r²SCAN on HSE06 geometries gives molybdenum on the zirconium site in monoclinic ZrO2 [P2_1/c] (charge +1, spin 1/2, about C1 symmetry, nucleus: Mo with 7 O at 1.88 to 2.31 Å, part of the defect and with the most spin) (remark: not checked against measurements) a ⁹⁵Mo quadrupolar coupling constant CQ of 9.89 MHz.